Calculated properties

Within the study of a defect (r2SCAN+rVV10, against HSE06's band edges), interstitial H in Mg2BiI (space group I-42d) is found to have a formation energy of H_i⁺ at the VBM of 0.48 eV.

Within the study of a defect (r2SCAN+rVV10, against HSE06's band edges), an interstitial hydrogen atom (H$_{\mathrm{i}}$) in Sr$_2$BiI (space group #166) is found to have a formation energy of H_i⁺ at the VBM of 0.92 eV and a defect formation energy at mid-gap under the most favorable growth conditions of 1.08 eV.